Calculated properties

Calculations on the initial uptake of MoCl5 after the inhibitor aniline (100 Pa; a full layer wherever it stays) on bare Mo(110) versus α-cristobalite SiO2(101) with 4.9 NH2 per nm² (precursor partial pressure 10 Pa) with transition-state theory on rev-vdW-DF2//r2SCAN+rVV10 (no better than guessing on published processes) (remark: this method missed its lab check on sticking probabilities; first steps on ideal surfaces, not a film's selectivity; the limits are for a further step that takes 1 s or no time; the slab has a lower form; this approach missed its lab check on selectivity) yield a lower limit of log10 of the uptake rate on Mo(110) over that on aminated cristobalite (250 °C) of -2.9 and a upper limit of log10 of the uptake rate on Mo(110) over that on aminated cristobalite (250 °C) of 0.0.